First-principles data

Formula  System  Method  Remark  Assigned motion's contribution to the vibrational band [%]
Q³ α-cristobalite SiO₂(101) surface (4.9 SiOH nm⁻²)  band of the bend of OH bonded to Si (mixed with the Si-O stretch of OH bonded to Si; motion of the slab's own bonds; 5 modes per cell) at the reacting site after the step Hf-O-H* + ZrCl4 → Hf-O-ZrCl3* + HCl (earlier: HfCl4 binds at O-H and loses Cl as HCl, then H2O replaces the grafted group's Cl with OH, releasing HCl (three times)), cell area 1.6 nm²  r2SCAN+rVV10  the product may have lower forms  53
NH₂/NH-terminated β-Si₃N₄(0001) (6.0 NH₂ nm⁻², 6.0 NH nm⁻²)  band of the rock of NH2 bonded to Hf and Si (mixed with the twist of NH2 bonded to Hf and Si; one mode per cell) at the reacting site after the step N-H* + HfCl4 → N-HfCl3* + HCl, cell area 1.5 nm²  r2SCAN+rVV10  the product may have lower forms  41